Relaxed structures from a DFT study of these cases:
- the reaction Ga(NH3)* + NH3(g) → Ga(NH3)2* at a top Ga atom (originally bonded to 5 F) on amorphous GaF3
- the reaction Ga(NH3)2* + 3 F* → Ga vacancy + GaF3(NH3)2(g) at a top Ga atom (originally bonded to 5 F) on amorphous GaF3
- the reaction Ga* + 3 F* → Ga vacancy + GaF3(g) at a top Ga atom (originally bonded to 5 F) on amorphous GaF3
- the reaction Ga* + 3 F* + 2 NH3(g) → Ga vacancy + GaF3(NH3)2(g) at a top Ga atom (originally bonded to 5 F) on amorphous GaF3
- the vacancy left by removing a top Ga atom (originally bonded to 5 F) and 3 F on amorphous GaF3
- a top Ga atom (originally bonded to 5 F) carrying 1 NH3 on amorphous GaF3
- a top Ga atom (originally bonded to 5 F) carrying 2 NH3 on amorphous GaF3

They can include metastable forms and reference structures, such as a clean host or a free molecule. Learned potentials proposed many of the starting structures, and made any amorphous part.

A slab (F72Ga24H6N2), relaxed in r2SCAN+rVV10 with the first 37 atoms held:
104
Lattice="11.8 0 0 0 11.8 0 0 0 30" pbc="T T F"
F 5.499 10.3 6
F 2.721 4.565 6.251
F 8.123 4.655 6.911
F 0.906 1.278 6.956
F 5.497 5.391 7.026
F 10.036 0.454 7.3
F 3.39 7.111 7.346
F 7.75 7.463 7.412
Ga 3.699 5.171 7.524
F 10.577 3.028 7.555
Ga 5.578 10.918 7.602
F 7.37 11.511 7.599
F 5.22 0.968 7.843
Ga 7.06 5.948 7.872
F 0.721 6.88 7.936
F 3.733 10.646 8.024
Ga 11.488 1.407 8.189
F 8.195 2.291 8.338
F 4.308 3.477 8.263
Ga 9.163 3.945 8.331
F 10.085 5.64 8.307
F 1.759 9.291 8.547
Ga 8.721 0.465 8.625
Ga 2.305 7.481 8.839
F 2.752 1.047 8.898
F 10.232 8.165 8.928
F 5.935 9.578 8.884
F 2.911 5.622 9.138
F 5.808 6.727 9.138
F 9.158 10.447 9.086
Ga 2.246 11.035 9.052
F 0.512 11.544 9.05
Ga 4.396 1.905 9.258
F 7.716 4.903 9.253
Ga 11.276 6.661 9.362
F 0.51 2.511 9.515
F 10.194 1.097 9.606
F 3.76 8.163 9.831
F 0.275 5.075 9.918
F 9.916 3.635 10.01
F 4.735 0.202 10.227
F 7.726 0.459 10.24
F 5.971 2.304 10.188
F 1.011 7.476 10.223
Ga 5.633 8.219 10.239
Ga 9.229 9.048 10.242
F 7.615 8.139 10.298
F 3.493 2.83 10.618
F 2.779 10.655 10.784
Ga 11.551 3.568 10.889
F 10.075 6.652 10.853
F 10.802 9.091 11.232
F 5.424 9.679 11.344
F 1.523 1.185 11.409
F 7.969 3.192 11.352
F 5.69 4.719 11.431
Ga 7.057 1.533 11.603
F 8.636 10.063 11.702
F 1.363 3.753 11.782
F 5.336 7.17 11.782
F 2.832 5.994 11.859
Ga 4.38 11.164 11.901
F 11.03 2.169 12.14
F 10.933 11.373 12.119
F 6.143 0.093 12.346
Ga 2.7 2.538 12.286
F 10.688 4.564 12.27
F 8.256 5.737 12.361
F 3.811 1.063 12.589
Ga 7.145 4.288 12.638
Ga 4.516 5.62 12.613
F 0.104 6.855 12.711
F 2.185 8.422 12.698
Ga 0.391 0.734 12.82
F 8.625 1.217 12.754
Ga 10.091 6.305 12.774
F 6.237 2.599 12.94
Ga 10.124 9.818 12.938
F 3.756 3.847 13.066
F 9.445 8.04 13.094
F 1.543 11.178 13.222
F 3.862 10.28 13.37
Ga 1.848 6.63 13.457
F 1.545 2.028 13.708
F 6.003 5.222 13.783
F 11.68 9.439 13.901
F 8.362 3.6 13.951
F 3.735 6.516 14.029
Ga 9.609 2.153 14.067
Ga 1.816 9.529 14.144
F 1.394 5.061 14.162
F 11.042 0.854 14.303
H 11.76 3.534 14.316
F 9.227 10.544 14.296
F 9.99 5.883 14.507
N 10.886 3.431 14.843
H 10.491 4.394 14.874
F 1.601 7.773 14.933
H 8.727 0.137 15.108
H 7.585 1.329 15.344
N 8.578 1.119 15.413
F 2.181 10.3 15.655
H 11.175 3.153 15.777
H 8.851 1.196 16.387

A slab (F72Ga24H6N2), relaxed in r2SCAN+rVV10 with the first 37 atoms held:
104
Lattice="11.8 0 0 0 11.8 0 0 0 30" pbc="T T F"
F 5.499 10.3 6
F 2.721 4.565 6.251
F 8.123 4.655 6.911
F 0.906 1.278 6.956
F 5.497 5.391 7.026
F 10.036 0.454 7.3
F 3.39 7.111 7.346
F 7.75 7.463 7.412
Ga 3.699 5.171 7.524
F 10.577 3.028 7.555
Ga 5.578 10.918 7.602
F 7.37 11.511 7.599
F 5.22 0.968 7.843
Ga 7.06 5.948 7.872
F 0.721 6.88 7.936
F 3.733 10.646 8.024
Ga 11.488 1.407 8.189
F 8.195 2.291 8.338
F 4.308 3.477 8.263
Ga 9.163 3.945 8.331
F 10.085 5.64 8.307
F 1.759 9.291 8.547
Ga 8.721 0.465 8.625
Ga 2.305 7.481 8.839
F 2.752 1.047 8.898
F 10.232 8.165 8.928
F 5.935 9.578 8.884
F 2.911 5.622 9.138
F 5.808 6.727 9.138
F 9.158 10.447 9.086
Ga 2.246 11.035 9.052
F 0.512 11.544 9.05
Ga 4.396 1.905 9.258
F 7.716 4.903 9.253
Ga 11.276 6.661 9.362
F 0.51 2.511 9.515
F 10.194 1.097 9.606
F 3.774 8.144 9.826
F 9.921 3.639 10.007
F 0.258 5.069 9.958
F 4.829 0.213 10.186
F 7.687 0.46 10.216
F 5.945 2.339 10.209
F 1.005 7.472 10.219
Ga 5.645 8.212 10.235
F 7.619 8.143 10.295
Ga 9.236 9.057 10.252
F 3.432 2.793 10.627
F 2.993 10.572 10.66
Ga 11.528 3.541 10.929
F 10.105 6.743 10.875
F 10.797 9.235 11.227
F 7.972 3.198 11.302
F 5.711 4.705 11.406
F 5.46 9.647 11.404
F 1.379 1.234 11.569
Ga 7.067 1.541 11.598
F 8.588 10.091 11.695
F 5.337 7.15 11.765
Ga 4.438 11.159 11.833
F 1.303 3.752 11.899
F 2.851 5.869 11.86
F 10.892 2.259 12.235
F 1.25 10.708 12.204
Ga 2.663 2.528 12.311
F 10.688 4.652 12.26
F 8.253 5.782 12.315
F 6.121 0.097 12.37
F 2.244 8.263 12.392
F 10.794 11.535 12.391
F 3.752 0.983 12.524
Ga 7.192 4.299 12.602
Ga 4.548 5.574 12.596
F 8.575 1.202 12.72
Ga 10.085 6.36 12.787
F 0.129 6.886 12.797
F 6.262 2.615 12.934
F 9.403 8.085 13.043
Ga 10.049 9.882 12.955
Ga 0.604 0.459 13.119
F 3.775 3.8 13.08
F 3.652 10.272 13.275
Ga 1.925 6.679 13.418
Ga 1.782 9.611 13.601
F 1.691 1.956 13.825
F 8.455 3.638 13.848
F 6.031 5.203 13.764
F 11.646 9.38 13.816
Ga 9.771 2.219 13.886
F 3.794 6.55 13.982
H 0.035 3.68 14.343
F 1.464 5.249 14.347
F 11.184 0.963 14.438
F 9.189 10.514 14.384
F 9.944 5.97 14.52
F 1.507 11.224 14.529
N 10.945 3.525 14.824
F 1.902 8.171 14.764
H 10.514 4.464 14.889
H 8.819 0.252 15.059
H 7.718 1.49 15.194
N 8.701 1.255 15.291
H 11.199 3.203 15.752
H 8.968 1.396 16.259

A slab (F72Ga24H6N2), relaxed in r2SCAN+rVV10 with the first 37 atoms held:
104
Lattice="11.8 0 0 0 11.8 0 0 0 30" pbc="T T F"
F 5.499 10.3 6
F 2.721 4.565 6.251
F 8.123 4.655 6.911
F 0.906 1.278 6.956
F 5.497 5.391 7.026
F 10.036 0.454 7.3
F 3.39 7.111 7.346
F 7.75 7.463 7.412
Ga 3.699 5.171 7.524
F 10.577 3.028 7.555
Ga 5.578 10.918 7.602
F 7.37 11.511 7.599
F 5.22 0.968 7.843
Ga 7.06 5.948 7.872
F 0.721 6.88 7.936
F 3.733 10.646 8.024
Ga 11.488 1.407 8.189
F 8.195 2.291 8.338
F 4.308 3.477 8.263
Ga 9.163 3.945 8.331
F 10.085 5.64 8.307
F 1.759 9.291 8.547
Ga 8.721 0.465 8.625
Ga 2.305 7.481 8.839
F 2.752 1.047 8.898
F 10.232 8.165 8.928
F 5.935 9.578 8.884
F 2.911 5.622 9.138
F 5.808 6.727 9.138
F 9.158 10.447 9.086
Ga 2.246 11.035 9.052
F 0.512 11.544 9.05
Ga 4.396 1.905 9.258
F 7.716 4.903 9.253
Ga 11.276 6.661 9.362
F 0.51 2.511 9.515
F 10.194 1.097 9.606
F 3.757 8.175 9.817
F 0.263 5.079 9.944
F 9.924 3.662 10.007
F 4.699 0.138 10.15
F 7.678 0.432 10.197
F 5.935 2.241 10.248
F 1.002 7.477 10.218
Ga 5.64 8.228 10.216
F 7.615 8.165 10.298
Ga 9.241 9.064 10.25
F 3.453 2.786 10.626
F 2.712 10.683 10.832
Ga 11.547 3.543 10.91
F 10.12 6.721 10.884
F 10.806 9.182 11.234
F 7.993 3.181 11.338
F 5.68 4.729 11.333
F 5.327 9.649 11.37
F 1.494 1.123 11.646
Ga 7.139 1.478 11.682
F 5.343 7.173 11.736
F 8.63 10.034 11.75
F 1.374 3.772 11.793
F 2.813 5.957 11.835
Ga 4.385 11.209 11.836
F 11.052 2.194 12.11
F 6.063 0.046 12.344
Ga 2.697 2.543 12.312
F 10.718 4.596 12.291
F 8.262 5.784 12.285
F 2.143 8.37 12.317
F 11.07 11.417 12.327
Ga 7.136 4.297 12.544
Ga 4.534 5.612 12.542
F 3.798 1.034 12.612
F 8.465 1.033 12.794
Ga 10.077 6.28 12.77
F 6.221 2.643 12.901
F 0.127 6.823 12.853
F 3.768 3.885 13.049
Ga 10.113 9.88 12.968
Ga 0.29 0.957 13.103
F 9.543 8.008 13.18
F 3.655 10.248 13.283
Ga 1.944 6.743 13.392
Ga 1.855 9.658 13.584
F 6.002 5.278 13.686
F 0.018 9.369 13.675
F 1.646 2.227 13.823
F 3.805 6.659 13.904
F 1.528 11.411 13.863
F 8.259 3.868 13.982
F 9.425 10.507 14.441
H 8.769 1.563 14.518
F 1.543 5.378 14.454
F 9.951 5.662 14.518
F 11.291 1.106 14.683
F 2.01 8.254 14.753
H 0.253 4.324 15.001
H 11.768 2.726 15.383
Ga 9.535 3.875 15.352
N 8.946 1.938 15.463
N 11.477 3.689 15.574
H 9.591 1.282 15.891
H 8.066 1.911 15.97
H 11.696 3.91 16.543
F 8.885 4.495 16.853

A slab (F72Ga24H6N2), relaxed in r2SCAN+rVV10 with the first 37 atoms held:
104
Lattice="11.8 0 0 0 11.8 0 0 0 30" pbc="T T F"
F 5.499 10.3 6
F 2.721 4.565 6.251
F 8.123 4.655 6.911
F 0.906 1.278 6.956
F 5.497 5.391 7.026
F 10.036 0.454 7.3
F 3.39 7.111 7.346
F 7.75 7.463 7.412
Ga 3.699 5.171 7.524
F 10.577 3.028 7.555
Ga 5.578 10.918 7.602
F 7.37 11.511 7.599
F 5.22 0.968 7.843
Ga 7.06 5.948 7.872
F 0.721 6.88 7.936
F 3.733 10.646 8.024
Ga 11.488 1.407 8.189
F 8.195 2.291 8.338
F 4.308 3.477 8.263
Ga 9.163 3.945 8.331
F 10.085 5.64 8.307
F 1.759 9.291 8.547
Ga 8.721 0.465 8.625
Ga 2.305 7.481 8.839
F 2.752 1.047 8.898
F 10.232 8.165 8.928
F 5.935 9.578 8.884
F 2.911 5.622 9.138
F 5.808 6.727 9.138
F 9.158 10.447 9.086
Ga 2.246 11.035 9.052
F 0.512 11.544 9.05
Ga 4.396 1.905 9.258
F 7.716 4.903 9.253
Ga 11.276 6.661 9.362
F 0.51 2.511 9.515
F 10.194 1.097 9.606
F 3.759 8.153 9.842
F 0.275 5.083 9.932
F 9.914 3.666 10.01
F 7.603 0.406 10.128
F 4.693 0.151 10.158
F 1.032 7.477 10.231
Ga 5.643 8.22 10.237
F 5.924 2.258 10.294
F 7.612 8.186 10.322
Ga 9.252 9.067 10.252
F 3.443 2.791 10.621
F 2.71 10.673 10.82
Ga 11.541 3.558 10.899
F 10.083 6.674 10.857
F 10.871 9.186 11.172
F 8.024 3.155 11.423
F 5.274 9.632 11.392
F 5.845 4.647 11.508
Ga 7.145 1.45 11.635
F 1.505 1.13 11.659
F 2.989 5.905 11.722
F 8.702 10.083 11.724
F 1.384 3.803 11.781
F 5.409 7.135 11.774
Ga 4.351 11.221 11.839
F 11.042 2.18 12.061
F 6.048 0.038 12.336
Ga 2.679 2.548 12.313
F 10.74 4.577 12.306
F 11.119 11.396 12.317
F 8.321 5.683 12.469
F 8.536 0.914 12.607
F 3.809 1.083 12.621
Ga 4.684 5.553 12.622
F 0.207 6.79 12.591
Ga 7.295 4.165 12.803
Ga 10.134 6.291 12.772
F 2.263 8.277 12.877
Ga 10.215 9.835 12.917
F 9.537 8.056 13.006
Ga 0.254 0.981 13.096
F 6.346 2.522 13.06
F 3.78 3.848 13.068
Ga 1.947 6.462 13.173
F 3.584 10.388 13.307
F 0.087 9.309 13.713
F 1.52 2.273 13.811
F 6.087 5.162 13.86
F 3.757 6.462 13.945
Ga 1.894 9.749 13.983
F 1.381 11.523 13.99
F 8.489 3.617 14.18
F 1.43 5.283 14.351
F 9.489 10.451 14.4
F 10.15 6.071 14.534
H 7.455 1.239 14.624
F 10.926 1.185 14.55
H 0.061 3.579 14.718
H 8.658 0.127 14.802
H 10.729 4.694 15.126
N 8.256 0.989 15.197
Ga 9.574 2.45 15.288
N 11.061 3.733 15.327
F 2.278 9.174 15.564
H 7.951 0.818 16.151
H 11.405 3.721 16.284
F 9.327 2.618 17.041
